{"compound": "a-InGaZnO4 (low density, 5.53 g/cc)", "system": "O atom (bonded to 3 In and 1 Zn at 1.95 to 2.46 Å), undefected host, quenched structure no. 1", "method": "LAK on r2SCAN geometries", "remark": "such values missed their lab check; a learned potential made the glass", "nuclear quadrupole coupling constant C_Q of ¹⁷O [MHz]": 2.25}